When the reaction CH2CHCH2* + O* → CH2CCH2* + OH* on Ru(0001) is calculated with rev-vdW-DF2, the breaking C-H bond distance at the TS is 1.51 Å, the transition-state H–O distance for the bond being formed is 1.24 Å, the abs(ν_imag) at the TS, rigid slab is 1494 cm^-1, the net charge on the adsorbate at the saddle point (Bader partitioning) is -1.05 e and the zero-point energy correction to the forward activation energy is -0.09 eV.